According to r²SCAN, Cs₂SN₂ (R3̄m, rhombohedral) has an electron effective mass of 1.12 m_e.